Calculated properties

We ran ωB97M-V/SMD//B3LYP-D4 with no outer waters on aqueous-phase [Ce(CH4N2O)(H2O)7]3+ (dodecahedral, doublet, ligand bound by 1 carbonyl O; ligand, in any protonation state: urea) and found that its HOMO energy is -9.263 eV, its LUMO energy (may be a diffuse state) is 0.178 eV, its continuum solvation energy is -1745.1 kJ/mol and its dipole moment (about the center of mass) is 12.24 D. When the [Ti(C2O4)2(H2O)3] species in an aqueous medium (pentagonal bipyramidal, singlet, ligand bound by 4 carboxyl O; ligand, in any protonation state: oxalate) is calculated with ωB97M-V/SMD//B3LYP-D4 with no outer waters, the HOMO energy is -10.418 eV, the LUMO energy (may be a diffuse state) is -1.203 eV, the continuum solvation energy is -273.7 kJ/mol and the dipole moment is 20.59 D. We ran ωB97M-V/SMD//B3LYP-D4 with no outer waters on the aqueous [Ge(H2PO4)(H2O)3]⁺ ion (seesaw, singlet, ligand bound by 1 phosphoryl O, protonated at phosphoryl O ×2; ligand, in any protonation state: phosphate) and found that its HOMO energy is -10.488 eV, its LUMO energy (may be a diffuse state) is 0.689 eV, its continuum solvation energy is -354.3 kJ/mol and its dipole moment (about the center of mass) is 11.08 D. We ran ωB97M-V/SMD//B3LYP-D4 with no outer waters on aqueous [Ca(SO4)(OH)(H2O)5]⁻ (distorted pentagonal bipyramidal, singlet, ligand bound by 1 sulfuryl O; ligand, in any protonation state: sulfate) and found that its HOMO energy is -9.685 eV, its LUMO energy (may be a diffuse state) is 0.537 eV, its continuum solvation energy is -424.6 kJ/mol and its dipole moment (about the center of mass) is 20.74 D. We ran ωB97M-V/SMD//B3LYP-D4 with no outer waters on Ge(C2H3NO2)(OH)3⁻ (aq) (trigonal bipyramidal, singlet, ligand bound by 1 O on N and 1 carbonyl O; ligand, in any protonation state: acetohydroxamate) and found that its HOMO energy is -8.604 eV, its LUMO energy (may be a diffuse state) is 0.753 eV, its continuum solvation energy is -276.6 kJ/mol and its dipole moment (about the center of mass) is 3.61 D. We ran ωB97M-V/SMD//B3LYP-D4 with no outer waters on the aqueous [Ti(C4H4O6)(H2O)4]⁺ ion (octahedral, doublet, ligand bound by 1 alcohol O and 1 carboxyl O, protonated at alcohol O and carboxyl O; ligand, in any protonation state: L-tartrate) and found that its HOMO energy is -8.480 eV, its LUMO energy (may be a diffuse state) is 0.408 eV, its continuum solvation energy is -507.7 kJ/mol and its dipole moment (about the center of mass) is 24.77 D. When the In(C6H4O2)3³⁻ ion in water solution (distorted octahedral, singlet, ligand bound by 6 phenolic O; ligand, in any protonation state: catecholate) is calculated with ωB97M-V/SMD//B3LYP-D4 with no outer waters, the HOMO energy is -6.955 eV, the LUMO energy (may be a diffuse state) is 0.750 eV, the continuum solvation energy is -1392.1 kJ/mol and the dipole moment (about the center of mass) is 0.04 D. When aqueous [Y(C2H3O2)2(H2O)5]⁺ (tricapped trigonal prismatic, singlet, ligand bound by 4 carboxyl O; ligand, in any protonation state: acetate) is calculated with ωB97M-V/SMD//B3LYP-D4 with no outer waters, the HOMO energy is -10.599 eV, the LUMO energy (may be a diffuse state) is 0.466 eV, the continuum solvation energy is -322.6 kJ/mol and the dipole moment (about the center of mass) is 4.06 D. When the aqueous [Co(C9H6NO)(H2O)4]⁺ ion (octahedral, quartet, ligand bound by 1 phenolic O and 1 ring N; ligand, in any protonation state: 8-hydroxyquinolinate) is calculated with ωB97M-V/SMD//B3LYP-D4 with no outer waters, the HOMO energy is -7.650 eV, the LUMO energy (may be a diffuse state) is 0.246 eV, the continuum solvation energy is -315.2 kJ/mol and the dipole moment (about the center of mass) is 13.47 D. We ran ωB97M-V/SMD//B3LYP-D4 with no outer waters on Ba(C3H2O4)(OH)(H2O)5⁻ (aq) (distorted capped trigonal prismatic, singlet, ligand bound by 1 carboxyl O; ligand, in any protonation state: malonate) and found that its HOMO energy is -9.625 eV, its LUMO energy (may be a diffuse state) is 0.415 eV, its continuum solvation energy is -419.1 kJ/mol and its dipole moment (about the center of mass) is 15.77 D. We ran ωB97M-V/SMD//B3LYP-D4 with no outer waters on WO2(C6H5O3)(OH)2⁻ (aq) (distorted octahedral, singlet, ligand bound by 1 carbonyl O and 1 phenolic O; ligand, in any protonation state: maltolate) and found that its HOMO energy is -8.427 eV, its LUMO energy (may be a diffuse state) is 0.481 eV, its continuum solvation energy is -330.1 kJ/mol and its dipole moment (about the center of mass) is 18.91 D. When aqueous [Zr(C7H3NO4)(OH)2(H2O)2] (pentagonal bipyramidal, singlet, ligand bound by 2 carboxyl O and 1 ring N; ligand, in any protonation state: dipicolinate) is calculated with ωB97M-V/SMD//B3LYP-D4 with no outer waters, the HOMO energy is -10.209 eV, the LUMO energy (may be a diffuse state) is -0.169 eV, the continuum solvation energy is -177.2 kJ/mol and the dipole moment is 8.26 D.